| Formula | Symmetry | Case | Functional | Remark | Substitution energy [eV] |
|---|---|---|---|---|---|
| orthorhombic PtSi | #62 | substitutional tin impurity at the silicon site (Sn_Si), 1 in 16 | DFT (r2SCAN) | - | 0.80 |
| cubic ZrHg₃ | #221 | substitutional tin impurity at the zirconium site (Sn_Zr), 1 in 8 | DFT-PBE | doubtful: it includes the strain energy of another functional's geometry | 1.52 |